## Sc2CuAu (P4/mmm, #123)
rSCAN results
remark: doubtful: it includes the strain energy of another functional's geometry
ScAu–ScCu mixing energy (Pm-3m endmembers as reference): 0.148 meV per atom